Relaxed structures from a DFT study of these cases:
- the etch step (*Si)SiF3 + Cl2(g) → *SiCl + SiClF3(g) (Cl2 breaking the last Si-Si back bond; once the site has reacted with 2 F2) on Si(111), with one F on each top Si atom
- the etch step Cl2(g) → Cl (on a further Si) + Cl (on a further Si), with the surface's Si-Si and Si-Si parted, and Si-F formed (the first reaction of Cl2 near the Si-Si back bond of (*Si)SiF3; once the site has reacted with 2 F2) on Si(111), with one F on each top Si atom

They can include metastable forms, forms that only their symmetry keeps from distorting, and reference structures, such as a clean host or a free molecule. Many lattices were held, and may come from another functional. Learned potentials proposed many of the starting structures, and made any amorphous part.

A slab (1 Cl, 10 F, 9 H and 53 Si atoms), relaxed in r2SCAN+rVV10 with the first 27 atoms held:
73
Lattice="11.531 0 0 -5.7655 9.9861 0 0 0 25" pbc="T T F"
H 1.922 1.11 6
H 5.766 1.11 6
H 9.609 1.11 6
H 0 4.438 6
H 3.844 4.438 6
H 7.687 4.438 6
H -1.922 7.767 6
H 1.922 7.767 6
H 5.766 7.767 6
Si 1.922 1.11 7.495
Si 5.766 1.11 7.495
Si 9.609 1.11 7.495
Si 0 4.438 7.495
Si 3.844 4.438 7.495
Si 7.687 4.438 7.495
Si -1.922 7.767 7.495
Si 1.922 7.767 7.495
Si 5.766 7.767 7.495
Si 0 0 8.28
Si 3.844 0 8.28
Si 7.687 0 8.28
Si -1.922 3.329 8.28
Si 1.922 3.329 8.28
Si 5.766 3.329 8.28
Si -3.844 6.658 8.28
Si 0 6.658 8.28
Si 3.844 6.658 8.28
Si -0.01 0.021 10.623
Si 7.697 0.006 10.631
Si 1.922 3.314 10.639
Si 5.755 3.339 10.63
Si 9.583 3.341 10.625
Si -3.856 6.69 10.606
Si -1.891 9.919 10.581
Si 0.051 6.605 10.663
Si 3.826 6.649 10.661
Si 3.844 2.132 11.303
Si -0.024 2.24 11.408
Si 7.667 2.227 11.424
Si -1.949 5.573 11.368
Si 5.778 5.577 11.418
Si 0.034 8.837 11.399
Si -3.839 8.915 11.383
Si 3.851 8.883 11.424
Si 1.964 5.482 11.588
Si 3.967 2.132 13.622
Si -2.192 5.664 13.686
Si 0.066 8.811 13.743
Si -3.698 9.199 13.706
Si -0.062 2.35 13.755
Si 7.635 2.272 13.785
F 4.468 3.67 13.77
Si 5.833 5.912 13.752
Si 3.887 8.954 13.778
Si 1.676 5.559 14.039
F 4.324 5.908 14.365
Si 5.8 1.008 14.515
Si 9.582 1.188 14.526
Si 1.955 1.422 14.518
Si -0.36 4.552 14.524
Si -1.942 7.859 14.483
Si 5.972 8.113 14.498
Si 7.492 4.499 14.555
Si 1.998 7.802 14.596
Cl 2.448 4.408 15.637
F 5.748 1.027 16.119
F 9.597 1.171 16.13
F 1.955 1.276 16.113
F -0.583 4.468 16.112
F -1.955 7.822 16.086
F 5.964 8.061 16.103
F 7.607 4.486 16.153
F 1.975 7.96 16.191

A slab (2 Cl, 13 F, 9 H and 54 Si atoms), relaxed in r2SCAN+rVV10 with the first 27 atoms held:
78
Lattice="11.531 0 0 -5.7655 9.9861 0 0 0 27.5" pbc="T T F"
H 1.922 1.11 6
H 5.765 1.11 6
H 9.609 1.11 6
H 0 4.438 6
H 3.844 4.438 6
H 7.687 4.438 6
H -1.922 7.767 6
H 1.922 7.767 6
H 5.766 7.767 6
Si 1.922 1.11 7.495
Si 5.765 1.11 7.495
Si 9.609 1.11 7.495
Si 0 4.438 7.495
Si 3.844 4.438 7.495
Si 7.687 4.438 7.495
Si -1.922 7.767 7.495
Si 1.922 7.767 7.495
Si 5.766 7.767 7.495
Si 0 0 8.28
Si 3.844 0 8.28
Si 7.687 0 8.28
Si -1.922 3.329 8.28
Si 1.922 3.329 8.28
Si 5.766 3.329 8.28
Si -3.844 6.657 8.28
Si 0 6.657 8.28
Si 3.844 6.657 8.28
Si -0.012 0.026 10.616
Si 7.691 0.011 10.628
Si 1.931 3.322 10.647
Si 5.75 3.329 10.63
Si 9.593 3.34 10.624
Si 7.65 6.665 10.612
Si -1.897 9.89 10.566
Si 0.059 6.608 10.667
Si 3.818 6.646 10.672
Si 3.843 2.097 11.266
Si -1.945 5.577 11.346
Si -0.012 2.242 11.413
Si 7.674 2.233 11.42
Si 0.031 8.842 11.402
Si -3.852 8.897 11.352
Si 3.848 8.887 11.404
Si 5.75 5.557 11.458
Si 1.959 5.49 11.634
F 4.18 3.812 13.494
Si 3.928 2.198 13.572
Si -2.078 5.686 13.659
Si 0.045 8.911 13.747
Si 3.884 8.945 13.747
Si -3.705 9.177 13.662
Si -0.048 2.347 13.765
Si 7.673 2.296 13.781
Si 5.922 5.887 13.804
Si 1.786 5.558 14.128
Si 5.779 1.133 14.512
Si 9.598 1.173 14.523
Si 1.962 1.378 14.492
Si -0.282 4.554 14.548
Si -1.932 7.886 14.469
Si 5.963 8.113 14.477
Si 7.632 4.516 14.555
Si 1.964 7.865 14.586
F 4.567 5.781 14.724
F 4.057 3.586 16.015
F 5.721 1.108 16.112
F 9.608 1.133 16.125
F 2.005 1.207 16.082
F -0.682 4.432 16.097
Si 2.879 4.657 16.059
F -2.026 7.84 16.066
F 5.957 8.102 16.08
F 7.731 4.508 16.152
F 1.98 8.164 16.167
F 1.741 3.878 16.832
F 3.347 5.83 16.996
Cl 0.375 6.832 17.975
Cl -0.971 5.787 18.997

A slab (2 Cl, 13 F, 9 H and 54 Si atoms), relaxed in r2SCAN+rVV10 with the first 27 atoms held:
78
Lattice="11.531 0 0 -5.7655 9.9861 0 0 0 27.5" pbc="T T F"
H 1.922 1.11 6
H 5.765 1.11 6
H 9.609 1.11 6
H 0 4.438 6
H 3.844 4.438 6
H 7.687 4.438 6
H -1.922 7.767 6
H 1.922 7.767 6
H 5.766 7.767 6
Si 1.922 1.11 7.495
Si 5.765 1.11 7.495
Si 9.609 1.11 7.495
Si 0 4.438 7.495
Si 3.844 4.438 7.495
Si 7.687 4.438 7.495
Si -1.922 7.767 7.495
Si 1.922 7.767 7.495
Si 5.766 7.767 7.495
Si 0 0 8.28
Si 3.844 0 8.28
Si 7.687 0 8.28
Si -1.922 3.329 8.28
Si 1.922 3.329 8.28
Si 5.766 3.329 8.28
Si -3.844 6.657 8.28
Si 0 6.657 8.28
Si 3.844 6.657 8.28
Si -0.003 0.017 10.62
Si 1.914 3.31 10.647
Si 5.76 3.306 10.626
Si 9.584 3.316 10.627
Si 3.812 6.641 10.635
Si -3.8 6.686 10.577
Si -1.814 9.896 10.604
Si 1.823 9.929 10.635
Si 0.016 6.719 10.702
Si 3.83 2.128 11.319
Si 5.815 5.575 11.266
Si -3.813 8.909 11.326
Si 3.818 8.889 11.321
Si -0.019 2.24 11.447
Si 7.671 2.175 11.393
Si -1.918 5.541 11.371
Si 1.889 5.499 11.543
Si 0.004 8.862 11.746
Si 3.89 2.018 13.639
F 4.061 5.889 13.599
Si 5.863 5.889 13.557
Si -3.749 9.03 13.645
Si 3.855 9.001 13.632
Si 7.605 2.196 13.743
Si -2.243 5.596 13.679
Si -0.004 2.31 13.827
F 4.187 3.583 14.033
Si 2.335 5.742 14.002
Si 1.925 1.19 14.546
Si 9.574 1.156 14.497
Si 7.36 4.42 14.503
Si 5.854 8.045 14.451
Si 5.746 1.114 14.695
Si -2.101 7.719 14.692
Si 2.094 7.933 14.745
Si -0.88 4.192 14.945
Si -0.039 8.813 15.072
F 5.829 7.994 16.047
F 1.891 0.894 16.119
F 9.535 0.873 16.074
F 5.646 1.869 16.123
F -1.777 3.464 16.061
F 7.34 4.525 16.09
Si 3.055 4.832 16.12
F 4.616 5.12 16.078
Cl 0.146 5.466 16.203
F -2.707 7.411 16.153
F 2.749 7.807 16.222
F 2.797 3.285 16.304
Cl -0.068 8.837 17.171
F 2.604 5.484 17.474

A slab (2 Cl, 13 F, 9 H and 54 Si atoms), relaxed in r2SCAN+rVV10 with the first 27 atoms held:
78
Lattice="11.531 0 0 -5.7655 9.9861 0 0 0 27.5" pbc="T T F"
H 1.922 1.11 6
H 5.765 1.11 6
H 9.609 1.11 6
H 0 4.438 6
H 3.844 4.438 6
H 7.687 4.438 6
H -1.922 7.767 6
H 1.922 7.767 6
H 5.766 7.767 6
Si 1.922 1.11 7.495
Si 5.765 1.11 7.495
Si 9.609 1.11 7.495
Si 0 4.438 7.495
Si 3.844 4.438 7.495
Si 7.687 4.438 7.495
Si -1.922 7.767 7.495
Si 1.922 7.767 7.495
Si 5.766 7.767 7.495
Si 0 0 8.28
Si 3.844 0 8.28
Si 7.687 0 8.28
Si -1.922 3.329 8.28
Si 1.922 3.329 8.28
Si 5.766 3.329 8.28
Si -3.844 6.657 8.28
Si 0 6.657 8.28
Si 3.844 6.657 8.28
Si 3.861 0.023 10.612
Si 11.517 0.007 10.618
Si 5.772 3.337 10.636
Si 9.589 3.318 10.629
Si -3.781 6.702 10.572
Si 1.929 9.973 10.627
Si 1.92 3.329 10.657
Si 0.044 6.603 10.652
Si 3.84 6.63 10.651
Si 5.86 5.596 11.304
Si -0.002 8.844 11.347
Si -0.015 2.22 11.414
Si 7.669 2.202 11.428
Si -1.928 5.542 11.39
Si -3.834 8.911 11.355
Si 3.851 8.859 11.413
Si 3.847 2.227 11.457
Si 1.947 5.502 11.593
F 4.16 5.602 13.643
Si 5.785 5.798 13.619
Si -2.209 5.558 13.717
Si -0.045 8.759 13.665
Si -3.828 9.012 13.682
Si 3.872 2.049 13.83
Si 7.581 2.188 13.79
Si -0.096 2.267 13.763
Si 3.808 8.882 13.765
Si 1.683 5.53 14.048
Si 5.756 0.9 14.514
Si 9.536 1.116 14.528
F 4.264 3.456 14.541
Si 7.417 4.414 14.533
Si -0.336 4.469 14.549
Si -2.011 7.77 14.47
Si 1.863 7.807 14.54
Si 5.83 7.942 14.518
Si 1.833 1.187 14.558
F 5.782 0.811 16.12
F 1.729 0.911 16.131
F 9.565 1.112 16.13
F -0.471 4.335 16.145
F 7.516 4.48 16.127
Si 2.696 4.882 16.081
F -1.976 7.788 16.072
F 5.891 7.922 16.117
F 1.846 8.113 16.115
F 4.17 5.419 16.292
F 2.607 3.359 16.494
F 1.811 5.636 17.145
Cl 5.586 2.847 18.065
Cl 5.622 4.549 19.093

A slab (2 Cl, 13 F, 9 H and 54 Si atoms), relaxed in r2SCAN+rVV10 with the first 27 atoms held:
78
Lattice="11.531 0 0 -5.7655 9.9861 0 0 0 27.5" pbc="T T F"
H 1.922 1.11 6
H 5.765 1.11 6
H 9.609 1.11 6
H 0 4.438 6
H 3.844 4.438 6
H 7.687 4.438 6
H -1.922 7.767 6
H 1.922 7.767 6
H 5.766 7.767 6
Si 1.922 1.11 7.495
Si 5.765 1.11 7.495
Si 9.609 1.11 7.495
Si 0 4.438 7.495
Si 3.844 4.438 7.495
Si 7.687 4.438 7.495
Si -1.922 7.767 7.495
Si 1.922 7.767 7.495
Si 5.766 7.767 7.495
Si 0 0 8.28
Si 3.844 0 8.28
Si 7.687 0 8.28
Si -1.922 3.329 8.28
Si 1.922 3.329 8.28
Si 5.766 3.329 8.28
Si -3.844 6.657 8.28
Si 0 6.657 8.28
Si 3.844 6.657 8.28
Si 3.861 0.023 10.613
Si 11.517 0.007 10.618
Si 5.769 3.336 10.635
Si 9.593 3.321 10.626
Si -3.783 6.701 10.574
Si 1.927 9.97 10.624
Si 1.923 3.328 10.659
Si 0.04 6.603 10.655
Si 3.839 6.63 10.65
Si 5.857 5.596 11.305
Si -0.013 2.22 11.415
Si 7.672 2.202 11.408
Si -1.932 5.541 11.399
Si -0.003 8.844 11.353
Si -3.834 8.911 11.355
Si 3.85 8.859 11.411
Si 3.847 2.224 11.465
Si 1.944 5.502 11.592
F 4.155 5.602 13.647
Si 5.78 5.796 13.62
Si -2.218 5.556 13.731
Si -0.049 8.763 13.674
Si -3.83 9.012 13.682
Si 3.877 2.047 13.841
Si 7.588 2.186 13.758
Si -0.091 2.268 13.764
Si 3.806 8.884 13.763
Si 1.676 5.537 14.045
Si 5.774 0.909 14.511
Si 9.537 1.119 14.52
F 4.26 3.457 14.547
Si 7.403 4.398 14.529
Si -0.339 4.468 14.55
Si -2.015 7.77 14.476
Si 1.861 7.81 14.539
Si 5.827 7.942 14.515
Si 1.835 1.184 14.564
F 1.724 0.897 16.134
F 5.864 0.864 16.116
F 9.55 1.122 16.122
F -0.469 4.331 16.146
F 7.463 4.408 16.127
Si 2.672 4.889 16.086
F -1.983 7.794 16.078
F 5.888 7.925 16.114
F 1.852 8.107 16.117
F 4.153 5.402 16.306
F 2.546 3.359 16.463
F 1.792 5.641 17.156
Cl 5.175 2.724 18.215
Cl 4.194 4.064 19.31

A slab (2 Cl, 13 F, 9 H and 54 Si atoms), relaxed in r2SCAN+rVV10 with the first 27 atoms held:
78
Lattice="11.531 0 0 -5.7655 9.9861 0 0 0 27.5" pbc="T T F"
H 1.922 1.11 6
H 5.765 1.11 6
H 9.609 1.11 6
H 0 4.438 6
H 3.844 4.438 6
H 7.687 4.438 6
H -1.922 7.767 6
H 1.922 7.767 6
H 5.766 7.767 6
Si 1.922 1.11 7.495
Si 5.765 1.11 7.495
Si 9.609 1.11 7.495
Si 0 4.438 7.495
Si 3.844 4.438 7.495
Si 7.687 4.438 7.495
Si -1.922 7.767 7.495
Si 1.922 7.767 7.495
Si 5.766 7.767 7.495
Si 0 0 8.28
Si 3.844 0 8.28
Si 7.687 0 8.28
Si -1.922 3.329 8.28
Si 1.922 3.329 8.28
Si 5.766 3.329 8.28
Si -3.844 6.657 8.28
Si 0 6.657 8.28
Si 3.844 6.657 8.28
Si 3.862 0.019 10.611
Si 11.516 0.006 10.619
Si 5.77 3.337 10.633
Si 9.589 3.32 10.628
Si -3.78 6.702 10.574
Si 1.926 9.969 10.626
Si 1.918 3.33 10.656
Si 0.04 6.605 10.658
Si 3.838 6.629 10.65
Si 5.86 5.597 11.3
Si -0.016 2.22 11.413
Si 3.844 2.223 11.446
Si 7.67 2.2 11.414
Si -1.931 5.541 11.403
Si -0.003 8.845 11.363
Si -3.835 8.911 11.357
Si 3.849 8.858 11.413
Si 1.944 5.502 11.594
F 4.156 5.624 13.623
Si 5.784 5.804 13.615
Si -2.213 5.555 13.736
Si -0.045 8.765 13.688
Si -3.827 9.015 13.684
Si 3.872 2.049 13.813
Si 7.583 2.186 13.767
Si -0.097 2.269 13.762
Si 3.807 8.882 13.766
Si 1.685 5.527 14.051
Si 5.758 0.917 14.518
Si 9.533 1.118 14.521
F 4.268 3.469 14.498
Si 7.402 4.402 14.529
Si -2.014 7.77 14.481
Si 1.865 7.805 14.549
Si 5.83 7.947 14.519
Si 1.835 1.193 14.555
Si -0.333 4.468 14.559
F 1.731 0.927 16.129
F 5.791 0.91 16.122
F 9.556 1.119 16.124
F 7.444 4.414 16.128
Si 2.724 4.882 16.075
F -1.991 7.791 16.083
F 5.892 7.929 16.118
F 1.859 8.108 16.126
F -0.456 4.327 16.156
F 4.2 5.433 16.246
F 2.669 3.357 16.49
F 1.845 5.629 17.149
Cl 4.225 4.54 19.35
Cl 4.756 6.453 19.254

A slab (2 Cl, 13 F, 9 H and 54 Si atoms), relaxed in r2SCAN+rVV10 with the first 27 atoms held:
78
Lattice="11.531 0 0 -5.7655 9.9861 0 0 0 27.5" pbc="T T F"
H 1.922 1.11 6
H 5.765 1.11 6
H 9.609 1.11 6
H 0 4.438 6
H 3.844 4.438 6
H 7.687 4.438 6
H -1.922 7.767 6
H 1.922 7.767 6
H 5.766 7.767 6
Si 1.922 1.11 7.495
Si 5.765 1.11 7.495
Si 9.609 1.11 7.495
Si 0 4.438 7.495
Si 3.844 4.438 7.495
Si 7.687 4.438 7.495
Si -1.922 7.767 7.495
Si 1.922 7.767 7.495
Si 5.766 7.767 7.495
Si 0 0 8.28
Si 3.844 0 8.28
Si 7.687 0 8.28
Si -1.922 3.329 8.28
Si 1.922 3.329 8.28
Si 5.766 3.329 8.28
Si -3.844 6.657 8.28
Si 0 6.657 8.28
Si 3.844 6.657 8.28
Si 3.82 0.029 10.612
Si 7.67 0.009 10.624
Si 5.758 3.342 10.63
Si 9.603 3.321 10.628
Si -3.745 6.684 10.566
Si 3.856 6.653 10.646
Si 5.737 9.984 10.614
Si 1.92 3.357 10.671
Si 0.076 6.63 10.668
Si 5.873 5.611 11.267
Si -3.865 8.874 11.348
Si -0.036 8.882 11.347
Si -0.006 2.21 11.403
Si 7.67 2.225 11.422
Si -1.873 5.539 11.406
Si 3.819 8.876 11.411
Si 3.829 2.23 11.46
Si 1.995 5.543 11.633
F 4.559 4.458 13.498
Si 5.829 5.486 13.573
Si -0.037 2.154 13.745
Si -4.032 8.608 13.657
Si -0.196 8.947 13.661
Si 3.632 1.918 13.808
Si 7.615 2.196 13.783
Si -1.927 5.494 13.753
Si 3.712 8.857 13.762
Si 1.85 5.662 14.126
Si 1.722 0.768 14.472
Si 9.55 1.09 14.522
Si 7.676 4.417 14.516
Si 5.556 7.601 14.488
Si -2.03 7.72 14.468
Si 1.685 7.956 14.544
Si 5.673 1.121 14.559
Si -0.058 4.355 14.587
F 3.042 3.142 14.729
F 4.689 4.67 16.019
F 1.73 0.78 16.075
F 9.586 1.1 16.124
F 7.664 4.478 16.116
Si 3.177 5.171 16.057
F 5.726 7.653 16.077
F -2.046 7.831 16.066
F 1.601 8.363 16.093
F 5.731 1.038 16.157
F -0.295 4.177 16.168
F 3.296 6.552 16.816
F 2.384 4.198 17.004
Cl -0.008 6.311 17.974
Cl -0.041 8.118 18.801
